Cu3In2AlO6 (C2/m), +4.5% uniaxial strain along [001], other dimensions held by GGA-PBE → electron effective mass 0.46 mₑ
ZnO (zinc oxide) by GGA-PBE → electron effective mass 0.15 mₑ; vs observed: electron mass 0.27 m_e (hexagonal, 300 K)
orthorhombic Zn6Cd2SeS5Te2 (Cmm2, No. 35), +2% (001) biaxial strain, out-of-plane dimension fixed by GGA-PBE → electron effective mass 0.10 mₑ
rhombohedral SnPbLa2O6 (R-3, No. 148) by GGA-PBE → electron effective mass 1.10 mₑ
orthorhombic Ge2ZrTiO6 (Amm2, No. 38) by r²SCAN (remark: doubtful) → electron effective mass 1.81 mₑ
tetragonal LuTaO4 (lutetium tantalate) (P-4m2, No. 115) by GGA-PBEsol (remark: doubtful) → electron effective mass 0.65 mₑ
K3MoF6 (Fm-3m) by r²SCAN → electron effective mass 0.57 mₑ
NaLaPb2O6 (I-42m), on the lattice of NaLaSn2O6 by rev-vdW-DF2 → electron effective mass 0.20 mₑ
ZrTiO4 (Pc), -0.75% uniaxial strain along [100] by GGA-PBE (remark: doubtful) → electron effective mass 1.84 mₑ
trigonal ordered Ga0.625Al0.375Te (P3m1, No. 156) by PBE+D3(BJ) → electron effective mass 0.30 mₑ
ZrCl4 (P2/c), -3% uniaxial strain along [100], other dimensions held by LDA (remark: doubtful) → electron effective mass 2.86 mₑ
orthorhombic ordered WS1.5Te0.5 (Pmc21, No. 26), -3.6% axial strain along [100] at fixed cross-section by GGA-PBE (remark: doubtful) → electron effective mass 0.46 mₑ